Calculated properties

a mean-field microkinetic model on r2SCAN+rVV10//rev-vdW-DF2 (worse than guessing on published processes) run on thermal atomic layer deposition of MoSi2 from MoCl4 followed by SiHCl3 and then H2 on the Mo/Si-terminated (110) surface of tetragonal MoSi2, doses: 10 Pa for 2 s then 100 Pa for 10 s then 100 Pa for 10 s, with 5 s purges (remark: this model missed its lab check; some by-products' volatility is assumed; self-limited growth; the amount may depend on the film's assumed reach; the outcome rests on a by-product's vapour pressure, which is very unsure) finished: net growth per cycle of molybdenum at a deposition temperature of 400 °C = 15 atoms/nm², net growth per cycle of silicon at a deposition temperature of 400 °C = 30 atoms/nm²
HSE06 on r2SCAN+rVV10 geometries run on van der Waals heterostructure of monolayer SnS2 on polar monolayer Al2Se3 (α-In2Se3 structure), SnS2 (1×1) on the four-coordinate face of the polar monolayer (1×1), the latter strained to match and polarized toward the interface (remark: not checked against measurements; rough, as the gap is nearly or fully closed; a negative gap means that bands overlap) finished: calculated energy gap = -0.01 eV
r2SCAN+rVV10 run on silicon (111) surface, initially bare with a (2×2) adatom and rest-atom structure, with 1.3 × 10¹⁴ I atoms/cm² adsorbed, reaction HI(g) → I(surface) + 1/2 H2(g), 1.53 nm² surface cell (remark: this method missed its lab check on metals; a rebuilt layer, which a real surface needn't reach) finished: ΔE_r averaged over coverage from 0 to this value = -2.09 eV
PBEsol run on a-SiO2 surface at a coverage of 4.1 OH/nm², band of the O-H stretch of hydrogen-bonded OH bonded to Si (the 3rd highest in wavenumber of 3 such; one mode per cell) at the reacting site before the step O-H* + (O)2Hf(NEtMe)2* → (O)3Hf(NEtMe)* + HNEtMe (earlier: Hf(NEtMe)4 binds at O-H and loses NEtMe as HNEtMe, then the grafted group loses NEtMe as HNEtMe to another O-H), cell area 1.5 nm² (remark: such values missed their lab check in r2SCAN+rVV10; one small patch, and a learned potential made the glass) finished: harmonic frequency = 3142 1/cm
ωB97M-V/C-PCM//B3LYP-D4 run on HF2⁻-induced splitting of SiF3-OSi(OH)3 (SiO2 model cluster) at its Si–O bond under aqueous conditions, 4 additional explicit water molecules, 1 M etchant, associative mechanism (remark: this method missed its lab check; the change with temperature is unreliable) finished: per-bond log10 TST rate (rate in s⁻¹) for 1 M etchant at T = 80 °C = 9.0
PBEsol (partly with r2SCAN force constants) + T-matrix and Boltzmann transport run on 4H-SiC, Pd substitutional on Si, polytype 4H, site Si_h, q = +2, N_def = 1E20 cm^-3, carrier scattering excluded (remark: the same calculation in r2SCAN missed its lab check on dopants that give free carriers; the defect's scattering is probably a little low; from a small supercell, whose images affect the defect strongly) finished: in-plane (⊥ c) lattice thermal conductivity at 300 K = 158 W/mK, κ_ph(300 K) along c = 141 W/mK
r2SCAN on HSE06 geometries run on monoclinic HfO2 (P21/c, no. 14), Ti substitutional on Hf next to a Zr substitutional on Hf, charge -2, spin 1, about C1 symmetry, nucleus: Ti with 7 O at 2.14 to 2.34 Å, part of the defect and with the most spin (remark: transition-metal guests' couplings missed their lab check; much of the isotropic part may be the PAW potential's error; the orbital term is left out, and may be large; in a test radical the isotropic part was over 25% off the all-electron value) finished: ⁴⁷Ti isotropic hyperfine coupling constant = 19.6 MHz
B3LYP-D4/C-PCM run on aqueous reaction Si(NH2)3-NH2 + HF2⁻ (Si–N scission, SiN_x cluster model), cluster-continuum, 1 added explicit waters, etchant at 1 M, addition–elimination via an adduct (remark: this method missed its lab check; with so few waters the barrier may be far off; ωB97M-V's Si-N barriers are far below those from measured etch rates) finished: free energy rise between the two structures that determine the ωB97M-V barrier (25 °C) = 60.7 kJ/mol
PBEsol + non-self-consistent spin-orbit coupling on rescaled r2SCAN geometries run on hexagonal Al3Ir (P63/mmc, no. 194), freestanding (10-10) thin film (t = 1.2 nm), 10-layer slab, Al-terminated on both sides (remark: partly reconstructed from the ideal cut) finished: density of states at the Fermi level = 0.341 states/(eV atom)
DD-PBE0 on HSE06 geometries run on HfZrO4 (Pc), Ti on Hf's site next to Y on Zr's site, polar orthorhombic phase, Hf and Zr in alternate (001) planes, charge 0, spin 1/2, about C1 symmetry, nucleus: Zr with 7 O at 1.98 to 2.29 Å, 3.15 Å from the atom with the most spin (remark: hardly checked against measurements for such a metal; a lower, rearranged state exists; the isotropic part lacks core polarization) finished: b(⁹¹Zr) (axial hf coupling, A∥ = a + 2b) = -0.27 MHz
r2SCAN+rVV10 on rev-vdW-DF2 geometries run on clean Ag(111), ordered monolayer of the carboxylic acid C12H24O2 (R-COOH → RCOO* + ½ H2, R = undecyl), 3.97 molecules/nm², 2 per cell (remark: not checked against measurements) finished: reaction energy per molecule relative to the uncoated surface and gas-phase molecules (negative = favorable) = -1.30 eV, surface work function prior to functionalisation = 4.53 eV
rev-vdW-DF2 run on a-Al2O3 surface at a coverage of 7.2 OH/nm², band of the symmetric Si-C stretch of CH3 bonded to Si (mixed with the Al-O stretch of O bonded to Al and Si; one mode per cell) at the reacting site after the step O-H* + SiMe3(NMe2) → O-SiMe3* + HNMe2, cell area 1.1 nm² (remark: one small patch, and a learned potential made the glass; the product may have lower forms) finished: mean bond distance of the stretching bonds = 1.884 angstrom
ωB97M-V/SMD//B3LYP-D4 run on aqueous cleavage of the Si-O bond of Si(OSi(OH)3)F2-OSi(OH)3 (a cluster model of SiO2) by HF2⁻, 3 additional explicit water molecules, 1 M etchant, associative mechanism (remark: this method missed its lab check) finished: Gibbs energy of activation at 25 °C taken as the largest increase from the reactants or any preceding minimum = 27.2 kJ/mol, per-bond log10 TST rate (rate in s⁻¹) for 1 M etchant at T = 25 °C = 8.0, log k_2 (Eyring, per bond, k_2 in M⁻¹ s⁻¹, 25 °C, infinite dilution) = 9.6
PBEsol on r2SCAN geometries run on cubic Mo3Al (Pm-3n, no. 223), Os diffusing by the vacancy mechanism, substitutional on the Mo site, paired with a Mo vacancy, chemical potentials limited by the elemental phases or spontaneous vacancy formation, competing compounds neglected (remark: the same calculation in r2SCAN missed its lab check; an upper bound; diffusion in real samples may be far faster) finished: activation energy of diffusion with equilibrium vacancies, Mo-rich = 6.48 eV, activation energy of diffusion with equilibrium vacancies, Al-rich = 6.16 eV
rev-vdW-DF2 run on bare Au(111), ordered monolayer of the carboxylic acid C11H5F17O2 (R-COOH → RCOO* + ½ H2, R = 1H,1H,2H,2H-perfluorodecyl), 2.29 molecules per nm², 1 per cell (remark: this kind of calculation missed its lab check; such changes were mostly too negative; without the herringbone reconstruction) finished: ΔΦ = 0.68 eV
r²SCAN run on In-Ga-Zn oxide (amorphous, 10:1:1 metal atomic ratio), In atom (bonded to 6 O; 3.67 Å from the defect) at an O vacancy (charge +2; the missing O was bonded to 4 In; nearest metals In at 2.0 Å, In at 2.2 Å, In at 2.3 Å, In at 2.3 Å and Ga at 3.4 Å) (remark: not checked against measurements; a learned potential made the glass; without the cell's charged background, about 0.2 eV higher per unit of positive charge; with the core hole its sign may differ) finished: ΔE_B(In 1s, initial state) with respect to the pristine-film In average = -0.17 eV, In 1s binding energy shift in the initial-state approximation, relative to the same atom without the defect = 0.05 eV